Calculated properties

We ran r²SCAN+rVV10 on a substrate-free ZrO2 film with a thickness of 8 cation layers, cut parallel to the (001) plane of the polar Pca21 crystal (P along c, 1 F⁻ adsorbed on the P+ surface and 1 F substituting for O on the P− surface per 27 Å²) (remark: not checked against measurements) and found that its projection of the mid-slab polar displacement onto its bulk direction, normalized by the bulk magnitude is 109 %, its absolute in-plane polar displacement of the cations with respect to the anions at mid-film is 0.005 Å and its polar displacement Δz (cation minus anion) in the central layers of the slab, toward the positive surface is 0.316 Å.
We ran r²SCAN+rVV10 on an unsupported w-AlN(11-20) film (P6_3mc, 10 cation layers) (adsorbate density 3 HF/27 Å² on each face) (remark: not checked against measurements) and found that its projection of the mid-slab polar displacement onto its bulk direction, normalized by the bulk magnitude is 101 %, its absolute in-plane polar displacement of the cations with respect to the anions at mid-film is 0.591 Å and its absolute value of the out-of-plane polar displacement u_OOP (cations relative to anions, slab centre) is 0.000 Å.
When a substrate-free Hf0.5Zr0.5O2 film with a thickness of 2 cation layers, cut parallel to the (010) plane of the polar Pca21 crystal (2 H2O adsorbed for every 27 Å² of each face, alternately stacked Hf and Zr planes, polar direction parallel to c) is calculated with r²SCAN+rVV10 (remark: not checked against measurements), the projection of the mid-slab polar displacement onto its bulk direction, normalized by the bulk magnitude is 98 %, the absolute in-plane polar displacement of the cations with respect to the anions at mid-film is 0.282 Å and the absolute value of the out-of-plane polar displacement u_OOP (cations relative to anions, slab centre) is 0.000 Å.
When an unsupported w-GaN(10-10) film (P6_3mc, 3 cation layers) (no adsorbates) is calculated with r²SCAN+rVV10 (remark: not checked against measurements), the projection of the mid-slab polar displacement onto its bulk direction, normalized by the bulk magnitude is 108 %, the absolute in-plane polar displacement of the cations with respect to the anions at mid-film is 0.692 Å and the absolute value of the out-of-plane polar displacement u_OOP (cations relative to anions, slab centre) is 0.000 Å.
When a substrate-free HfO2 film with a thickness of 6 cation layers, cut parallel to the (010) plane of the polar Pca21 crystal (P ∥ c, 2 NH3(ads) per face, 26 Å² cell) is calculated with r²SCAN+rVV10 (remark: not checked against measurements), the projection of the mid-slab polar displacement onto its bulk direction, normalized by the bulk magnitude is 108 %, the absolute in-plane polar displacement of the cations with respect to the anions at mid-film is 0.312 Å and the absolute value of the out-of-plane polar displacement u_OOP (cations relative to anions, slab centre) is 0.000 Å.